Calculated properties

When cubic silicon(100) on orthorhombic barium zinc oxysulfide (010) is calculated with r²SCAN+rVV10 with HSE06 band edges, the valence-band edge of Si above that of BaZnOS is 1.96 eV and the conduction-band edge of Si above that of BaZnOS is -0.304 eV.
We ran r²SCAN+rVV10 with HSE06 band edges on Fm-3m BaTe(100) on Aea2 Si2CN4(100) and found that its valence-band edge of BaTe above that of Si2CN4 is 2.05 eV and its conduction-band edge of BaTe above that of Si2CN4 is -1.67 eV.
When P-3m1 MgO2H2(0001) on P42/mnm MgF2(101) is calculated with r²SCAN+rVV10 with HSE06 band edges, the valence-band edge of MgO2H2 above that of MgF2 is 4.49 eV and the conduction-band edge of MgO2H2 above that of MgF2 is 1.40 eV.
When orthorhombic yttrium orthoaluminate (100) on polar orthorhombic zirconia(110) is calculated with r²SCAN+rVV10 with HSE06 band edges, the valence-band edge of YAlO3 above that of ZrO2 is 0.458 eV and the conduction-band edge of YAlO3 above that of ZrO2 is 2.31 eV.
We ran r²SCAN+rVV10 with HSE06 band edges on cubic cadmium telluride (110) on tetragonal tin dioxide (100) and found that its valence-band edge of CdTe above that of SnO2 is 2.59 eV and its conduction-band edge of CdTe above that of SnO2 is 1.02 eV.
When B1 lithium fluoride (100) on rhombohedral calcium cyanamide (01-12) is calculated with r²SCAN+rVV10 with HSE06 band edges, the valence-band edge of LiF above that of CaCN2 is -4.33 eV and the conduction-band edge of LiF above that of CaCN2 is 2.67 eV.
We ran r²SCAN+rVV10 with HSE06 band edges on trigonal MgO2H2(0001) on silicon carbide (111)B [F-43m] and found that its valence-band edge of MgO2H2 above that of SiC is -4.09 eV and its conduction-band edge of MgO2H2 above that of SiC is 0.228 eV.
We ran r²SCAN+rVV10 with HSE06 band edges on tetragonal Cu2HgGeS4(110) on tetragonal Rb2CaH4(001) and found that its valence-band edge of Cu2HgGeS4 above that of Rb2CaH4 is 1.01 eV and its conduction-band edge of Cu2HgGeS4 above that of Rb2CaH4 is -2.34 eV.
We ran r²SCAN+rVV10 with HSE06 band edges on PuBr3-type dysprosium chloride (001) on orthorhombic Sr3Sn2O7(100) (remark: 4f levels left out) and found that its valence-band edge of DyCl3 above that of Sr3Sn2O7 is -3.19 eV and its conduction-band edge of DyCl3 above that of Sr3Sn2O7 is -2.53 eV.
We ran r²SCAN+rVV10 with HSE06 band edges on cubic zinc selenide (100) on tetragonal barium tungstate (001) and found that its valence-band edge of ZnSe above that of BaWO4 is 3.47 eV and its conduction-band edge of ZnSe above that of BaWO4 is -0.406 eV.
When wurtzite-stannite Cu2MgSiS4(110) on 4H silicon carbide (10-10) is calculated with r²SCAN+rVV10 with HSE06 band edges, the valence-band edge of Cu2MgSiS4 above that of SiC is 0.504 eV and the conduction-band edge of Cu2MgSiS4 above that of SiC is 0.469 eV.
We ran r²SCAN+rVV10 with HSE06 band edges on trigonal magnesium chloride (0001) on orthorhombic copper antimony disulfide (001) and found that its valence-band edge of MgCl2 above that of CuSbS2 is -3.23 eV and its conduction-band edge of MgCl2 above that of CuSbS2 is 2.13 eV.
We ran r²SCAN+rVV10 with HSE06 band edges on Pm-3m LaAlO3(100) on Pna21 ZnGeN2(010) and found that its valence-band edge of LaAlO3 above that of ZnGeN2 is -1.55 eV and its conduction-band edge of LaAlO3 above that of ZnGeN2 is 0.0495 eV.
We ran r²SCAN+rVV10 with HSE06 band edges on cubic rubidium telluride (111) on cubic potassium manganese fluoride (111), fit 2 and found that its valence-band edge of Rb2Te above that of KMnF3 is 2.18 eV and its conduction-band edge of Rb2Te above that of KMnF3 is -0.378 eV.
We ran r²SCAN+rVV10 with HSE06 band edges on cubic sodium chloride (110) on orthorhombic silver thiophosphate (100) and found that its valence-band edge of NaCl above that of Ag3PS4 is -2.03 eV and its conduction-band edge of NaCl above that of Ag3PS4 is 2.36 eV.
We ran r²SCAN+rVV10 with HSE06 band edges on cubic cadmium sulfide (110) on orthorhombic antimony selenide (100) and found that its valence-band edge of CdS above that of Sb2Se3 is -0.577 eV and its conduction-band edge of CdS above that of Sb2Se3 is 0.192 eV. In experiments on the interface of CdS with Sb2Se3, the conduction band offset is 0.01 eV (Sb2Se3's edge is the higher, film, from valence band offset and separately derived band gaps, HAXPES Kraut method).